DFT results

## Ba2EuBiO6 (barium europium bismuth oxide) in R-3, no. 148
DFT-PBEsol results
PBEsol bandgap without the f bands for the valence state in the Hubbard-I approximation: 2.3 eV

## Ba2EuNbO6 in I4/m
DFT-PBEsol results
PBEsol bandgap without the f bands for the valence state in the Hubbard-I approximation: 3.1 eV

## EuCuScTe3 in Cmcm
DFT-PBEsol results
PBEsol bandgap without the f bands for the valence state in the Hubbard-I approximation: 0.0 eV

## CeNiBC in P4/nmm, no. 129
DFT-PBEsol results
PBEsol bandgap without the f bands for the valence state in the Hubbard-I approximation: 0.0 eV